Computed values

Ba2Cu3As4 (Ibam)
functional: r2SCAN
elastic tensor component C66: 24.5 GPa